Calculated properties

CdMgSn2O6 (R3), +2.4% biaxial strain in the (11-20) plane / HSE06 (remark: doubtful: it includes the strain energy of another functional's geometry) / strain-induced change in total energy: 20.72 meV/atom
Cd2SSe (P3m1), +3% uniaxial strain along [0001], other dimensions held / PBE / strain-induced change in total energy: 5.418 meV/atom / uniaxial stress σ (positive in tension): 2.328 GPa
2H-WSe2 (P63/mmc), -3% uniaxial strain along [0001] / PET-OMat-S+D3(BJ) (machine-learned potential) / strain-induced change in total energy: 3.924 meV/atom / uniaxial stress σ (positive in tension): -2.275 GPa
hawleyite (cadmium sulfide), -1.5% (001) biaxial strain, out-of-plane dimension fixed / PBE / strain-induced change in total energy: 5.111 meV/atom / average in-plane stress (tensile positive): -1.833 GPa
NiCuAl (P3m1), +3.6% (101̄0) biaxial strain, out-of-plane dimension fixed / PBE (remark: doubtful: it includes the strain energy of another functional's geometry) / strain-induced change in total energy: 0.354 meV/atom
CdZnSSe (P3m1), (0001) biaxial strain, ε = -2.25% / PET-OMat-S (machine-learned potential) / strain-induced change in total energy: 7.372 meV/atom / average in-plane stress (tensile positive): -2.179 GPa
In4As3Sb (Cm), +2% biaxial strain in the (001) plane, other dimensions held / PET-OMat-S (machine-learned potential) / strain-induced change in total energy: 7.552 meV/atom / average in-plane stress (tensile positive): 1.844 GPa
MoSeTe, nanosheet, both in-plane lattice constants changed by +0.75% / AM05 / strain-induced change in total energy: 1.577 meV/atom / mean normal membrane stress (tension positive): 0.994 N/m
aluminum antimonide (AlSb) (Cmcm), [010] axis strained uniaxially by -3% / PET-OMat-S (machine-learned potential) / strain-induced change in total energy: 3.767 meV/atom / uniaxial stress σ (positive in tension): -1.712 GPa
Co₄FePt₃ (I4/mmm), +3% (001) biaxial strain, out-of-plane dimension fixed / PET-OMat-S (machine-learned potential) / strain-induced change in total energy: 28.63 meV/atom / average in-plane stress (tensile positive): 11.17 GPa
In₇GaTe₄Se₄ (Pm), [100] axis strained uniaxially by +2% / MACE-MPA-0+D3(BJ) (machine-learned potential) / strain-induced change in total energy: 1.771 meV/atom / uniaxial stress σ (positive in tension): 0.890 GPa
dicobalt boride (Co₂B) (I4/mcm), (001) biaxial strain, ε = +2% / SevenNet-0 (machine-learned potential) / strain-induced change in total energy: 7.120 meV/atom / average in-plane stress (tensile positive): 6.090 GPa
silicon-XII, (0001) biaxial strain, ε = +2% / SCC-DFTB (tight binding) / strain-induced change in total energy: 9.178 meV/atom / average in-plane stress (tensile positive): 3.957 GPa
In₅P₄As (R3m), (0001) biaxial strain, ε = -1.5% / PBE+D3 / strain-induced change in total energy: 4.839 meV/atom / average in-plane stress (tensile positive): -1.973 GPa
molybdenum disulfide (MoS₂), nanosheet, both in-plane lattice constants changed by -2.4% / PET-MAD-S 1.6 (machine-learned potential) / strain-induced change in total energy: 20.17 meV/atom / mean normal membrane stress (tension positive): -4.593 N/m
SnSiO₄ (Cmmm), (001) biaxial strain, ε = -3% / PBEsol / strain-induced change in total energy: 25.97 meV/atom / average in-plane stress (tensile positive): -14.18 GPa
Sn3Ge3N8 (Pm), +3% biaxial strain in the (001) plane / PET-MAD-S 1.6 (machine-learned potential) / strain-induced change in total energy: 16.32 meV/atom / average in-plane stress (tensile positive): 5.950 GPa
Mn₃Ag₂Cu₅ (P4/mmm), (001) biaxial strain, ε = +1.6% / MACE-MPA-0 (machine-learned potential) / strain-induced change in total energy: 0.149 meV/atom / average in-plane stress (tensile positive): 0.063 GPa
Ni₂Cu₃ (C2/m), -3% [100] uniaxial strain, lateral dimensions fixed / EAM (force field) / strain-induced change in total energy: 10.22 meV/atom / uniaxial stress σ (positive in tension): -9.867 GPa
InGa₂AlO₆ (Cm), [001] axis strained uniaxially by -2% / PBE / strain-induced change in total energy: 3.163 meV/atom / uniaxial stress σ (positive in tension): -4.255 GPa
Hf₂ZrTiO₈ (P4̄2m), [100] axis strained uniaxially by -0.8% / MACE-MPA-0+D3(BJ) (machine-learned potential) / strain-induced change in total energy: 0.738 meV/atom / uniaxial stress σ (positive in tension): -2.772 GPa
SiGe (P6̄m2), +1.6% (0001) biaxial strain, out-of-plane dimension fixed / MACE-MPA-0 (machine-learned potential) / strain-induced change in total energy: 6.636 meV/atom / average in-plane stress (tensile positive): 2.911 GPa
Ta₅TiC₆ (C2/m), (001) biaxial strain, ε = +3% / PET-MAD-S 1.6 (machine-learned potential) / strain-induced change in total energy: 24.03 meV/atom / average in-plane stress (tensile positive): 11.81 GPa
α-chromia, (0001) biaxial strain, ε = -0.5% / rigid-ion Morse (force field) / strain-induced change in total energy: 0.625 meV/atom / average in-plane stress (tensile positive): -2.044 GPa
W₂Mo₂Se₅Te₃ (P3m1), sheared by +1.2% between the [112̄0] and [11̄00] axes / PBE+D3(BJ) / strain-induced change in total energy: 0.672 meV/atom / τ: 0.834 GPa
scandium monotelluride (ScTe) (P6₃/mmc), [0001] axis strained uniaxially by +3% / AM05 / strain-induced change in total energy: 3.418 meV/atom / uniaxial stress σ (positive in tension): 1.562 GPa
WRu₃O₈ (C2/m), (010) biaxial strain, ε = -4.5% / PET-OMAD-S (machine-learned potential) / strain-induced change in total energy: 15.92 meV/atom / average in-plane stress (tensile positive): -4.009 GPa
InGa2P3 (Cmc21), +2% uniaxial strain along [100] / PET-OMAD-S (machine-learned potential) / strain-induced change in total energy: 2.691 meV/atom / uniaxial stress σ (positive in tension): 1.962 GPa
Sb₆STe₈, nanosheet, both in-plane lattice constants changed by +1.6% / AM05 / strain-induced change in total energy: 3.872 meV/atom / mean normal membrane stress (tension positive): 1.178 N/m
HfZrGeSiO₈ (I4̄), +2.25% [100] uniaxial strain, lateral dimensions fixed / PET-MAD-S 1.6+D3(BJ) (machine-learned potential) / strain-induced change in total energy: 6.671 meV/atom / uniaxial stress σ (positive in tension): 9.360 GPa
tungsten disulfide (WS₂), nanosheet, both in-plane lattice constants changed by +1% / PBE / strain-induced change in total energy: 3.026 meV/atom / mean normal membrane stress (tension positive): 1.707 N/m
lithium metathiogermanate (Li₂GeS₃) (Cc), sheared by +2.25% between the [001] and [010] axes / PET-OMAD-S+D3(BJ) (machine-learned potential) / strain-induced change in total energy: 0.661 meV/atom / τ: 0.504 GPa